First-principles data

- gas-phase dissociative electron attachment e⁻ + MoOCl(OMe) → MoO(OMe)⁻ + Cl: CCSD(T)//ωB97X-D3(BJ) (remark: not checked against measurements; some of this molecule's thresholds have a large triples correction) reaction threshold energy from thermochemistry at 0 K 3.24 eV
- SiHI₃* dissociation to SiI₃* + H* over the Ru/Si-terminated CsCl-type RuSi(110) slab: r2SCAN+rVV10//rev-vdW-DF2 (remark: the same calculation in rev-vdW-DF2 missed its lab check; the path may rise further; it probably has a faster way to split; only an estimate, as no saddle converged) energy barrier for the surface reaction from the adsorbed initial state 0.30 eV, energy of the activated complex relative to the reactant in the gas phase -0.95 eV
- Si-alloyed polar Pca2₁ HfO₂ with Si on 6.25% of cation sites, (001) film at 0% biaxial strain, one quasi-random Hf30Si2O64 cell, uniform polarization reversal with the polar and spacer layers swapping roles: HSE06 on r2SCAN+rVV10 geometries theoretical bandgap energy (at the transition state) 6.23 eV
- Nd-substituted wurtzite AlN (4.17% cation-site substitution), stress-free, one quasi-random Al46Nd2N48 cell, single domain: r2SCAN+rVV10 (remark: not checked against measurements) stiffness tensor element c11 375 GPa, stiffness tensor element c12 138 GPa, stiffness tensor element c13 109 GPa, stiffness tensor element c33 360 GPa, stiffness tensor element c44 110 GPa